First-principles data

1. Fr2ScAgCl6 [Fm-3m, no. 225], (110) facet, 11.0 Å film: r²SCAN γ_surf 0.24 J m-2
2. Zr4Ni7PdSb4 [P-6m2, no. 187], close pair: r²SCAN density of states within about 0.4 eV of the Fermi energy 0.579 states/eV per atom, pairwise interaction energy ΔE_int (positive = repulsive) 0.000 eV
3. LaAuAs [P3m1], (11-20) surface, 6.6 Å film: r²SCAN electron work function 3.54 eV
4. Co6Ga2Al4ZnIn [C2/m, no. 12]: GGA-PBEsol E_form -0.30 eV/atom